WSTe (space group P3m1), Te_i[0] center, pure-element reservoirs, 36-atom supercell by DFT (PBE) (remark: doubtful: it includes the strain energy of another functional's geometry) -> defect formation energy 3.36 eV